Computed values

Formula; System; Method; Remark; U_eff (q = +1) [eV]
an O vacancy near the interface of amorphous SiO2 on amorphous InGaZnO4 (model 2); 6.6 Å into the amorphous InGaZnO4 from interface 1, at a site bonded to 3 Ga + 1 In; TASK; "one site in one model; a nearby site is lower; a lower state of another sort isn't counted; a lower structure may be missing; the same calculation in HSE06 missed its lab check"; -0.65